Calculated properties

* non-crystalline Ga-Zn oxide of metal composition Ga:Zn = 2:1, O atom (bonded to 2 Ga and 2 Zn; 3.28 Å from the defect) at interstitial H (charge +1; as a hydroxyl; nearest metals Ga at 2.4 Å, Zn at 2.5 Å, Ga at 2.5 Å, Ga at 2.6 Å and Zn at 3.3 Å): LAK on r2SCAN geometries (remark: such values missed their lab check; a learned potential made the glass) quadrupole coupling C_Q of ¹⁷O -3.73 MHz
* amorphous In-Ga-Zn oxide (In:Ga:Zn = 1:1:2), O atom (bonded to 2 In and 2 Zn; to 2 In and 1 Zn without the defect; 2.75 Å from the defect) at an O vacancy holding two H (charge 0; as two H on metals; the missing O was bonded to 1 In, 1 Ga and 2 Zn; nearest metals In at 2.1 Å, Zn at 2.1 Å, Zn at 2.1 Å, Ga at 2.5 Å and Zn at 3.4 Å): HSE06 on r2SCAN geometries (remark: such values missed their lab check; a learned potential made the glass) quadrupole coupling C_Q of ¹⁷O 3.71 MHz
* amorphous Ga-Zn oxide (Ga:Zn = 1:5), O atom (bonded to 4 Zn; 3.00 Å from the defect) at an O vacancy (charge 0; the missing O was bonded to 1 Ga and 2 Zn; nearest metals Ga at 1.5 Å, Zn at 1.5 Å, Zn at 1.8 Å, Ga at 3.1 Å and Zn at 3.2 Å): HSE06 on r2SCAN geometries (remark: such values missed their lab check; a learned potential made the glass) quadrupole coupling C_Q of ¹⁷O -2.06 MHz
* amorphous In-Ga oxide (In:Ga = 1:2), O atom (bonded to 1 In and 2 Ga; to 3 Ga without the defect; 1.67 Å from the defect) at an O vacancy with two H 3.5 and 4.1 Å away (charge 0; as two H on metals; the missing O was bonded to 1 In and 2 Ga; the metals nearest to the vacant site are Ga at 2.0 Å, In at 2.0 Å, Ga at 2.3 Å, In at 3.0 Å and In at 3.5 Å): DFT (r2SCAN) (remark: such values missed their lab check; a learned potential made the glass) quadrupole coupling C_Q of ¹⁷O 6.71 MHz, field-gradient asymmetry η 0.49
* amorphous In-Ga-Zn oxide (In:Ga:Zn = 3:1:1), O atom (bonded to 4 In; 2.59 Å from the defect) at an O vacancy holding two H (charge 0; as two H on metals; the missing O was bonded to 3 In and 1 Zn; nearest metals In at 2.1 Å, In at 2.1 Å, Zn at 2.3 Å, In at 2.5 Å and Zn at 2.9 Å): DFT (r2SCAN) (remark: such values missed their lab check; a learned potential made the glass) quadrupole coupling C_Q of ¹⁷O 2.12 MHz, field-gradient asymmetry η 0.57
* non-crystalline In-Ga oxide of metal composition In:Ga = 2:1, O atom (neighbours Ga at 2.07 Å (which has 6 O), In at 2.11 Å (6 O), In at 2.14 Å (6 O), In at 2.42 Å (7 O); 3.67 Å from the defect) at an O vacancy (charge +2; the missing O was bonded to 2 In and 2 Ga; nearest metals In at 1.8 Å, Ga at 2.1 Å, In at 2.2 Å, Ga at 2.6 Å and Ga at 3.4 Å): LAK on r2SCAN geometries (remark: such values missed their lab check; a learned potential made the glass; includes a lasting rearrangement of the glass) quadrupole coupling C_Q of ¹⁷O -1.72 MHz, field-gradient asymmetry η 0.68
* amorphous InGaZnO4 of low density (5.24 g/cm³), O atom (bonded to 2 In and 1 Ga; 3.76 Å from the defect) at an O vacancy with one H 4.2 Å away (charge -1; as H on metal; the missing O was bonded to 2 In and 1 Zn; the metals nearest to the vacant site are In at 1.6 Å, In at 1.8 Å, Zn at 2.2 Å, Zn at 2.6 Å and In at 3.4 Å): LAK on r2SCAN geometries (remark: such values missed their lab check; a learned potential made the glass; metals trap two of the electrons, and in HSE06 such forms are almost never as stable as charge +1) quadrupole coupling C_Q of ¹⁷O 6.16 MHz
* amorphous-phase Ga2O3, O atom (bonded to 3 Ga; 2.91 Å from the defect) at an O vacancy (charge +2; the missing O was bonded to 3 Ga; nearest metals Ga at 1.9 Å, Ga at 2.2 Å, Ga at 2.9 Å, Ga at 3.0 Å and Ga at 3.2 Å): DFT (r2SCAN) (remark: such values missed their lab check; a learned potential made the glass; includes a lasting rearrangement of the glass) quadrupole coupling C_Q of ¹⁷O 6.16 MHz, field-gradient asymmetry η 0.21
* amorphous Ga-Zn oxide (Ga:Zn = 5:1), O atom (bonded to 3 Ga at 1.83 to 1.89 Å) (the higher in coupling of 2 such), defect-free, quenched sample 6: LAK on r2SCAN geometries (remark: such values missed their lab check; a learned potential made the glass) quadrupole coupling C_Q of ¹⁷O 5.75 MHz
* amorphous multicomponent oxide with In, Ga and Zn cations in a mole ratio of 5:1:6, O atom (bonded to 1 In, 1 Ga and 1 Zn; 3.32 Å from the defect) at interstitial H (charge -1; as H on metal; nearest metals Zn at 1.6 Å, In at 2.6 Å, Zn at 2.7 Å, Ga at 3.1 Å and Zn at 3.1 Å): DFT (r2SCAN) (remark: such values missed their lab check; a learned potential made the glass; usually not the lowest form at this charge; includes a lasting rearrangement of the glass) quadrupole coupling C_Q of ¹⁷O 4.90 MHz, field-gradient asymmetry η 0.47
* amorphous multicomponent oxide with In, Ga and Zn cations in a mole ratio of 2:1:3, O atom (bonded to 1 In, 1 Ga and 1 Zn; 2.83 Å from the defect) at interstitial H (charge -1; as H on metal; nearest metals In at 1.8 Å, Ga at 1.9 Å, Zn at 2.5 Å, Zn at 3.2 Å and In at 3.3 Å): LAK on r2SCAN geometries (remark: such values missed their lab check; a learned potential made the glass; usually not the lowest form at this charge; includes a lasting rearrangement of the glass) quadrupole coupling C_Q of ¹⁷O 3.97 MHz
* amorphous multicomponent oxide with In, Ga and Zn cations in a mole ratio of 3:1:2, O atom (bonded to 1 In, 1 Ga and 2 Zn; to 1 In, 1 Ga and 1 Zn without the defect; 3.69 Å from the defect) at an O vacancy holding one H (charge -1; as H on metal; the missing O was bonded to 1 In and 2 Zn; nearest metals Zn at 1.8 Å, In at 1.9 Å, Zn at 1.9 Å, In at 3.1 Å and Ga at 3.5 Å): LAK on r2SCAN geometries (remark: such values missed their lab check; a learned potential made the glass; it may ionize in a larger cell; metals trap two of the electrons, and in HSE06 such forms are almost never as stable as charge +1) quadrupole coupling C_Q of ¹⁷O 3.84 MHz
* non-crystalline Ga-Zn oxide of metal composition Ga:Zn = 1:1, O atom (bonded to 1 Ga and 2 Zn; 3.54 Å from the defect) at an O vacancy holding one H (charge -1; as H on metal; the missing O was bonded to 2 Ga and 1 Zn; nearest metals Ga at 1.7 Å, Ga at 2.0 Å, Zn at 2.2 Å, Ga at 3.6 Å and Ga at 3.6 Å): DFT (r2SCAN) (remark: such values missed their lab check; a learned potential made the glass; metals trap two of the electrons) quadrupole coupling C_Q of ¹⁷O 4.72 MHz, field-gradient asymmetry η 0.43
* amorphous In-Ga-Zn oxide (In:Ga:Zn = 3:2:1), O atom (bonded to 2 In and 2 Zn; 3.10 Å from the defect) at interstitial H (charge -1; as H on metal; nearest metals In at 1.8 Å, In at 1.9 Å, In at 2.7 Å, In at 3.0 Å and Zn at 3.2 Å): HSE06 on r2SCAN geometries (remark: such values missed their lab check; a learned potential made the glass; usually not the lowest form at this charge) quadrupole coupling C_Q of ¹⁷O 2.93 MHz
* amorphous In-Ga oxide (In:Ga = 3:1), O atom (neighbours In at 2.12 Å (which has 5 O), In at 2.22 Å (6 O), In at 2.26 Å (6 O), In at 2.26 Å (6 O); 2.33 Å from the defect) at an O vacancy (charge +2; the missing O was bonded to 2 In and 1 Ga; nearest metals Ga at 2.3 Å, In at 2.5 Å, In at 2.5 Å, Ga at 2.6 Å and In at 2.9 Å): HSE06 on r2SCAN geometries (remark: such values missed their lab check; a learned potential made the glass) quadrupole coupling C_Q of ¹⁷O -1.45 MHz, field-gradient asymmetry η 0.45
* amorphous In-Ga-Zn oxide (In:Ga:Zn = 1:3:6), O atom (bonded to 4 Zn; 3.17 Å from the defect) at interstitial H (charge -1; as a hydroxyl; nearest metals Zn at 2.2 Å, Zn at 2.4 Å, Ga at 2.4 Å, Zn at 2.7 Å and Zn at 2.8 Å): HSE06 on r2SCAN geometries (remark: such values missed their lab check; a learned potential made the glass; metals trap two of the electrons, and in HSE06 such forms are almost never as stable as charge +1; includes a lasting rearrangement of the glass) quadrupole coupling C_Q of ¹⁷O -1.92 MHz
* amorphous In-Ga-Zn oxide (In:Ga:Zn = 5:1:3), O atom (bonded to 1 In and 2 Ga; 3.36 Å from the defect) at interstitial H (charge -1; as a hydroxyl; nearest metals Zn at 2.4 Å, Zn at 2.5 Å, In at 2.7 Å, In at 3.0 Å and Zn at 3.1 Å): LAK on r2SCAN geometries (remark: such values missed their lab check; a learned potential made the glass; it may ionize in a larger cell; metals trap two of the electrons, and in HSE06 such forms are almost never as stable as charge +1) quadrupole coupling C_Q of ¹⁷O 4.14 MHz
* amorphous multicomponent oxide with In, Ga and Zn cations in a mole ratio of 1:4:1, O atom (bonded to 3 Ga; 2.80 Å from the defect) at interstitial H (charge -1; as a hydroxyl; nearest metals Ga at 2.3 Å, Ga at 2.5 Å, Ga at 2.5 Å, Ga at 2.6 Å and Ga at 2.7 Å): DFT (r2SCAN) (remark: such values missed their lab check; a learned potential made the glass; it may ionize in a larger cell; metals trap two of the electrons, and in HSE06 such forms are almost never as stable as charge +1) quadrupole coupling C_Q of ¹⁷O 5.30 MHz, field-gradient asymmetry η 0.26
* non-crystalline In-Zn oxide of metal composition In:Zn = 1:2, O atom (bonded to 1 In and 3 Zn at 1.91 to 2.12 Å) (the higher in coupling of 2 such), quenched sample no. 7, free of defects: r2SCAN with semicore states (remark: such values missed their lab check; a learned potential made the glass) quadrupole coupling C_Q of ¹⁷O 2.96 MHz
* amorphous In-Ga oxide (In:Ga = 1:5), O atom (bonded to 3 Ga at 1.83 to 2.02 Å), defect-free, quenched sample 6: LAK on r2SCAN geometries (remark: such values missed their lab check; a learned potential made the glass) quadrupole coupling C_Q of ¹⁷O 3.89 MHz
* amorphous multicomponent oxide with In, Ga and Zn cations in a mole ratio of 2:3:1, O atom (bonded to 2 Ga and 2 Zn; 3.03 Å from the defect) at an O vacancy holding two H (charge 0; as two H on metals; the missing O was bonded to 2 In and 2 Ga; nearest metals Ga at 2.2 Å, In at 2.3 Å, In at 2.4 Å, Ga at 2.5 Å and In at 3.4 Å): DFT (r2SCAN) (remark: such values missed their lab check; a learned potential made the glass) quadrupole coupling C_Q of ¹⁷O 3.56 MHz, field-gradient asymmetry η 0.82
* amorphous multicomponent oxide with In, Ga and Zn cations in a mole ratio of 2:1:2, O atom (bonded to 2 Ga and 2 Zn at 1.91 to 2.16 Å), quenched sample no. 7, free of defects: LAK on r2SCAN geometries (remark: such values missed their lab check; a learned potential made the glass) quadrupole coupling C_Q of ¹⁷O 1.68 MHz
* non-crystalline In-Zn oxide of metal composition In:Zn = 2:1, O atom (bonded to 2 In and 2 Zn at 1.98 to 2.26 Å), quenched sample no. 6, free of defects: r2SCAN with semicore states (remark: such values missed their lab check; a learned potential made the glass) quadrupole coupling C_Q of ¹⁷O -3.45 MHz
* amorphous In-Ga-Zn oxide (In:Ga:Zn = 1:2:1), O atom (bonded to 2 In and 1 Zn at 1.97 to 2.12 Å), defect-free, quenched sample 7: LAK on r2SCAN geometries (remark: such values missed their lab check; a learned potential made the glass) quadrupole coupling C_Q of ¹⁷O -3.48 MHz